Calculated properties

MACE-MPA-0 (machine-learned potential) predicts that Y₂TaNbO₈ (P2) has a G_VRH of 61.58 GPa, a Hill-averaged Young's modulus of 160.8 GPa and a ν (Hill average) of 0.306.
SevenNet-0 (machine-learned potential) gives TiNb₃Li₄ (Im3̄m) a G_VRH of 22.09 GPa, a Hill-averaged Young's modulus of 60.63 GPa and a highest zone-center phonon frequency of the computed cell of 455.2 cm^-1.
PET-OMat-S (machine-learned potential) predicts that YScIn₂N₄ (R3m) has a G_VRH of 94.88 GPa, a Hill-averaged Young's modulus of 237.8 GPa, an elastic stiffness constant C11 of 310.3 GPa, an elastic stiffness constant C12 of 97.75 GPa, an elastic stiffness constant C13 of 80.46 GPa and an elastic stiffness constant C33 of 307.9 GPa.
PET-OMat-S (machine-learned potential) gives L12 Pd₃Pt (Pm3̄m) a G_VRH of 44.74 GPa, a Hill-averaged Young's modulus of 124.0 GPa, a mixing energy relative to Pd and Pt in the Fm3̄m structure of -35.18 meV per atom, a ν (Hill average) of 0.386, a polycrystalline longitudinal sound velocity of 4.158 km s⁻¹ and a vt (polycrystal) of 1.792 km s⁻¹.